Simulation summary

compound; case; functional; remark; result
GaN(0001), with three Cl for every four top Ga atoms; "band of the Ga-Cl stretch of Cl bonded to Ga (mixed with the motion of the slab's own bonds; 3 modes per cell), A_cell = 1.0 nm²"; r²SCAN+rVV10; "not checked against measurements; the slab has an unscreened polarization field; less sure, as it couples to atoms that were held"; IR intensity per cell with the field normal to the surface 45 km/mol
Ge(100)-2×1 saturated with one OH and one H per dimer (OH groups aligned on one side of the row); band of the O-H stretch of OH bonded to Ge (4 modes per cell) at the reacting site before the step O-H* + SiMe3(NMe2) → O-SiMe3* + HNMe2, A_cell = 1.3 nm²; rev-vdW-DF2; not checked against measurements; IR intensity per cell with the field normal to the surface 60 km/mol
alpha-cristobalite SiO₂ (101) surface carrying 4.9 × 10¹⁴ single silanols/cm²; band of the symmetric C-H stretch of CH2 bonded to two C (one mode per cell) at the reacting site after the step O-H* + Si(nPr)(OMe)3 → O-Si(nPr)(OMe)2* + MeOH, A_cell = 1.6 nm²; rev-vdW-DF2; "not checked against measurements; the product may have lower forms"; IR intensity per cell with the field normal to the surface 8.3 km/mol
β-Si3N4(0001) with 6.0 NH2 and 6.0 NH per nm²; band of the symmetric N-H stretch of hydrogen-bonded NH2 bonded to Si (one mode per cell) at the reacting site after the step N-H* + MoCl5 → N-MoCl4* + HCl, 1.5 nm² cell; rev-vdW-DF2; "not checked against measurements; the product may have lower forms"; IR intensity per cell with the field normal to the surface 14 km/mol
otherwise H-covered Si(001)-2×1; band of the antisymmetric As-H stretch of AsH2 bonded to Ge (one mode per cell) at the reacting site after the step AsH3(g) → AsH2* + H* (at the two atoms of one dimer (bare Ge and bare Ge)), 2.4 nm² cell; rev-vdW-DF2; "not checked against measurements; the product may have lower forms"; IR intensity per cell with the field normal to the surface 4.7 km/mol
(0001) face of 4H-SiC with each surface silicon capped by a single hydrogen atom; band of the Si-H stretch of SiH bonded to three C (4 modes per cell) at the reacting site after the step Si-H* + MoO2Cl2 → Si-MoO2Cl* + HCl, A_cell = 1.0 nm²; DFT-PBEsol; "not checked against measurements; the product may have lower forms; rough, from few k-points"; IR intensity per cell summed over both in-plane directions 6.5 km/mol
clean AlN(10-10); band of the N-H stretch of weakly hydrogen-bonded NH2 bonded to Al and N (one mode per cell) at the reacting site after the step N2H4(g) → N2H3* + H* (at two bonded surface atoms (bare Al and bare N)), A_cell = 1.2 nm²; DFT-PBEsol; "not checked against measurements; the product may have lower forms"; IR intensity per cell with the field normal to the surface 20 km/mol
hydroxylated α-Al₂O₃(0001) (15.3 bridging OH/nm²); "band of the O-H stretch of hydrogen-bonded OH bonded to two Al (the lower in wavenumber of 2 such; one mode per cell) at the reacting site after the step O-H* + MoCl5 → O-MoCl4* + HCl, A_cell = 1.4 nm²"; rev-vdW-DF2; "not checked against measurements; the product may have lower forms"; IR intensity per cell with the field normal to the surface 1.4 km/mol
hydroxylated monoclinic HfO2(-111), with 2.3 terminal OH and 2.3 bridging OH per nm²; band of the Hf-O stretch of OH bonded to Hf (one mode per cell) at the reacting site before the step (O)2HfCl2* + H2O → (O)2HfCl(OH)* + HCl (earlier: HfCl4 binds at O-H and loses Cl as HCl, then the grafted group loses Cl as HCl to another O-H), 1.3 nm² cell; DFT-PBEsol; not checked against measurements; IR intensity per cell with the field normal to the surface 32 km/mol
bare Ru(0001); "band of the in-plane vibration of H bonded to three Ru (the lower in wavenumber of 2 such; one mode per cell) at the reacting site after the step N2H4 → NHNH2* + H* (N2H4 dissociates at a bond to H), 1.0 nm² cell"; rev-vdW-DF2; "not checked against measurements; the product may have lower forms"; IR intensity per cell with the field normal to the surface 0.0 km/mol
clean Si0.25Ge0.75(001)-2×1; "band of the Si-Si stretch of SiH bonded to two Cl and Si (mixed with the motion of the slab's own bonds; symmetric Si-Cl stretch of Cl bonded to Si; one mode per cell) at the reacting site after the step SiH2Cl2(g) → SiHCl2* + H* (at the two atoms of one dimer (bare Si and bare Si)), 2.5 nm² cell"; rev-vdW-DF2; "not checked against measurements; the product may have lower forms"; IR intensity per cell with the field normal to the surface 6.5 km/mol
clean Si0.5Ge0.5(001)-2×1; band of the bend of SiH bonded to two Ge and Si (2 modes per cell) at the reacting site after the step SiH4(g) → SiH3* + H* (at the two atoms of one dimer (bare Si and bare Si)), A_cell = 2.5 nm²; DFT-PBEsol; "not checked against measurements; the product may have lower forms; rough, from few k-points"; IR intensity per cell summed over both in-plane directions 710 km/mol